First-principles data

LAK on r2SCAN geometries gives an O atom (bonded to 3 In and 1 Zn at 2.05 to 2.29 Å) in a-InZnO (In:Zn = 1:5) (undefected host, quenched structure no. 5) (remark: such values missed their lab check; a learned potential made the glass) a ¹⁷O C_Q of 2.12 MHz.

HSE06-D3(BJ) on r2SCAN+rVV10 geometries predicts that a ZrSe2-supported SnSSe layer (S-Sn-Se bottom to top) in the registry halfway between AbC AbC and AbC BcA (stacking notation starts at the bottom, capitals mark anions, common in-plane lattice imposed on the layers) (remark: not checked against measurements; sensitive to the layer spacing, which this method didn't relax) has a relative energy with respect to AbC AbC stacking of 42.03 meV per unit cell.

rev-vdW-DF2 predicts that the reaction Al(acac)(CH3)* → Al(acac)* + CH3* on Al-terminated Ni2Al3(10-11) (acac: acetylacetonate) (remark: this method missed its lab check; only an estimate, as no saddle converged) has an activation energy from the adsorbed reactant of 0.95 eV.

rev-vdW-DF2//r2SCAN+rVV10 predicts that the etch step *ZrF + HF(g) → *ZrF-F + H (on 1 O), where F is shared with Zr (HF splitting its H-F bond; once the site has reacted with 1 HF) on uncovered monoclinic ZrO2 (-111) (1.33 nm² supercell) (remark: not checked against measurements; a higher saddle may lie on the way; the saddle covers only a later part of the step) has a reaction barrier with respect to the path's starting point of 0.09 eV, a ΔE_TS (relative to the separated reactants) of -1.24 eV and a maximum energy climb along the reaction path, from any state to a later one of 0.09 eV.